Calculated properties

Formula, Space group, Functional, Remark, Result
Sr5Rh2Ag, I4/mcm, DFT (r2SCAN), -, computed energy gap 0.00 eV
La5Zn2Te, I4/mcm, DFT (r2SCAN), -, magnetic moment 0.03 Bohr magnetons per atom
C13H14AgClN2O4S2, P-1, r2SCAN+rVV10, -, G 4.9 GPa; elastic modulus 13.1 GPa; Poisson ratio (ν) 0.34; density 2.02 g/cc; bulk modulus 10.8 GPa; AU 7.9
Mg4Zr, I4/mmm, DFT (r2SCAN), -, electric field gradient Vzz at Zr 4.99 ×10²¹ V/m²; EFG asymmetry (Zr) 0.00; magnitude of the Zr quadrupole coupling constant 21.2 MHz; highest-frequency Zr NQR line 6.37 MHz
CaMgIrSn, Cmc21, DFT (r2SCAN), -, Bader partial charge averaged over Ca sites 1.37 e; Bader partial charge averaged over Mg sites 1.48 e; Bader partial charge averaged over Ir sites -2.32 e; Bader partial charge averaged over Sn sites -0.52 e
CaTiIr2Ga, I-4m2, DFT (r2SCAN), -, "ε″ (interband, 0.5 eV) 48; ε″ (interband, 0.75 eV) 32; ε″ (interband, 1 eV) 29; ε″ (interband, 1.25 eV) 24; ε″ (interband, 1.5 eV) 15; ε″ (interband, 2 eV) 17"
Cs2KTlCl4, P2/m, r2SCAN+rVV10, -, cell volume per atom 36.0 A^3/atom
ScVF6, Fm-3m, r2SCAN+U, -, energy above the convex hull 6 meV/atom; density 2.83 g/cc
Ag6SeCl12, R-3, r2SCAN+rVV10, -, Ag 4d contribution to N(EF) in states per eV per Ag atom 0.51; Se 4p contribution to N(EF) in states per eV per Se atom 0.027; Cl 3p contribution to N(EF) in states per eV per Cl atom 0.33
Sc2CuSi3, Fmmm, DFT (r2SCAN), "metallic, and in good metals electrons carry most of the heat", B/G 1.51; P-wave velocity VP 7.25 km s⁻¹; shear sound velocity 4.30 km s⁻¹; average speed of sound 4.76 km s⁻¹; Debye characteristic temperature 557 K; minimum lattice thermal conductivity κ_min 1.4 W/(m·K)
C16H18Cu3N2O18P4, P-1, r2SCAN+rVV10, -, magnetic moment 0.00 Bohr magnetons per atom
Fr2NaMnH6, P-3m1, DFT (r2SCAN), -, computed energy gap 0.82 eV